DFT results

When the (102) surface of tetragonal Mn<sub>5</sub>B<sub>3</sub> [I4/mcm] is calculated with r2SCAN, the WF is 4.37 eV.
When the (331) surface of cubic TiNbTc<sub>2</sub> [Fm-3m] is calculated with r2SCAN+rVV10, the WF is 4.25 eV.